{"compound": "Cd2Ge2As3P(11-1)", "space_group": "C2, no. 5", "system": "terminated by As over CdGe, from the bulk band edges", "method": "DFT-HSE06", "conduction band minimum below the vacuum level [eV]": 4.43}
{"compound": "CaGaO(BO3)", "space_group": "Ccc2, no. 37", "system": "(110) face, terminated by Ca over O and B, from the bulk band edges", "method": "DFT-HSE06", "conduction band minimum below the vacuum level [eV]": 0.91}
{"compound": "SbB2O4F(10-10)", "space_group": "P32, no. 145", "system": "terminated by F over O and SbB, from the bulk band edges", "method": "DFT-r2SCAN", "conduction band minimum below the vacuum level [eV]": 3.19}
{"compound": "Ba12FeSi3S20", "space_group": "Pm", "system": "(100) surface, ending in S over 2 Ba, from the bulk band edges", "method": "r2SCAN+rVV10", "conduction band minimum below the vacuum level [eV]": 4.38}
{"compound": "gamma-CuMoO4(01-1)", "system": "terminated by 3 O over 3 Mo, from the bulk band edges", "method": "DFT-HSE06", "conduction band minimum below the vacuum level [eV]": 5.35}
{"compound": "Al7BN8(021)", "space_group": "Cm, no. 8", "system": "terminated by Al3BN4 over Al4N3, from the bulk band edges", "method": "DFT-r2SCAN", "conduction band minimum below the vacuum level [eV]": 2.52}
{"compound": "La2CF2(01-12)", "space_group": "P-3m1, no. 164", "system": "terminated by LaF over C, from the bulk band edges", "method": "DFT-HSE06", "conduction band minimum below the vacuum level [eV]": 1.65}
{"compound": "rock-salt RbF(210)", "system": "terminated by a half layer of RbF over RbF, from the bulk band edges", "method": "DFT-HSE06", "conduction band minimum below the vacuum level [eV]": -0.41}